{"formula": "Sr3Ca3As4P2", "sg": "P-62m, no. 189", "case": "T/K = 600", "xc": "r2SCAN+rVV10", "frequency below which heat is carried in 100 nm grains (50%) [cm-1]": 57, "frequency below which heat is carried in 100 nm grains (90%) [cm-1]": 116}
{"formula": "gallium orthotantalate", "sg": "Cmmm, no. 65", "case": "T/K = 600", "xc": "r²SCAN", "frequency below which heat is carried in 100 nm grains (50%) [cm-1]": 119, "frequency below which heat is carried in 100 nm grains (90%) [cm-1]": 338}
{"formula": "Ba2Zn2Bi2O", "sg": "P6_3/mmc, no. 194", "case": "T/K = 300", "xc": "r2SCAN+rVV10", "frequency below which heat is carried in 100 nm grains (50%) [cm-1]": 51, "frequency below which heat is carried in 100 nm grains (90%) [cm-1]": 90}
{"formula": "SrFeP2O7", "sg": "P21/c", "case": "at 300 K", "xc": "r2SCAN+U", "frequency below which heat is carried in 100 nm grains (50%) [cm-1]": 61, "frequency below which heat is carried in 100 nm grains (90%) [cm-1]": 165}
{"formula": "alpha-niobium oxide phosphate", "case": "T/K = 300", "xc": "r²SCAN", "frequency below which heat is carried in 100 nm grains (50%) [cm-1]": 121, "frequency below which heat is carried in 100 nm grains (90%) [cm-1]": 414}
{"formula": "BiIn2TaO8", "sg": "Cmmm, no. 65", "case": "T/K = 600", "xc": "r²SCAN", "frequency below which heat is carried in 100 nm grains (50%) [cm-1]": 89, "frequency below which heat is carried in 100 nm grains (90%) [cm-1]": 236}
{"formula": "Ag2MgSiSe3S", "sg": "Cm, no. 8", "case": "T/K = 300", "xc": "r²SCAN", "frequency below which heat is carried in 100 nm grains (50%) [cm-1]": 48, "frequency below which heat is carried in 100 nm grains (90%) [cm-1]": 154}
{"formula": "Mg3MnN4", "sg": "Pmn2_1, no. 31", "case": "T/K = 600", "xc": "r²SCAN", "frequency below which heat is carried in 100 nm grains (50%) [cm-1]": 124, "frequency below which heat is carried in 100 nm grains (90%) [cm-1]": 273}
{"formula": "TiAuAl", "sg": "F-43m, no. 216", "case": "T/K = 300", "xc": "r²SCAN", "frequency below which heat is carried in 100 nm grains (50%) [cm-1]": 82, "frequency below which heat is carried in 100 nm grains (90%) [cm-1]": 246}
{"formula": "Ni2Ge", "sg": "Pnma", "case": "at 300 K", "xc": "r²SCAN", "frequency below which heat is carried in 100 nm grains (50%) [cm-1]": 81, "frequency below which heat is carried in 100 nm grains (90%) [cm-1]": 191}
{"formula": "calcium hexaluminate", "sg": "P6_3mc, no. 186", "case": "T/K = 300", "xc": "r²SCAN", "frequency below which heat is carried in 100 nm grains (50%) [cm-1]": 234, "frequency below which heat is carried in 100 nm grains (90%) [cm-1]": 490}
{"formula": "double perovskite Ca2CrTaO6", "case": "T/K = 600", "xc": "r2SCAN+U", "frequency below which heat is carried in 100 nm grains (50%) [cm-1]": 85, "frequency below which heat is carried in 100 nm grains (90%) [cm-1]": 296}
{"formula": "Se2S", "sg": "C2", "case": "at 300 K", "xc": "r2SCAN+rVV10", "frequency below which heat is carried in 100 nm grains (50%) [cm-1]": 45, "frequency below which heat is carried in 100 nm grains (90%) [cm-1]": 104}
{"formula": "strontium cobalt vanadate", "sg": "I4_1cd, no. 110", "case": "T/K = 600", "xc": "r2SCAN+U", "frequency below which heat is carried in 100 nm grains (50%) [cm-1]": 49, "frequency below which heat is carried in 100 nm grains (90%) [cm-1]": 314}
{"formula": "double perovskite LiLa2SbO6", "case": "T/K = 300", "xc": "r²SCAN", "frequency below which heat is carried in 100 nm grains (50%) [cm-1]": 57, "frequency below which heat is carried in 100 nm grains (90%) [cm-1]": 210}
{"formula": "tantalum(IV) chloride", "sg": "C2/m, no. 12", "case": "T/K = 300", "xc": "r2SCAN+rVV10", "frequency below which heat is carried in 100 nm grains (50%) [cm-1]": 50, "frequency below which heat is carried in 100 nm grains (90%) [cm-1]": 140}